At the r²SCAN level, orthorhombic Ba6Hf3ZrO14 (Amm2, #38) shows an excess enthalpy over a mechanical mixture of I4/mmm Ba3Hf2O7 and I4/mmm Ba3Zr2O7 of 0.138 meV/atom.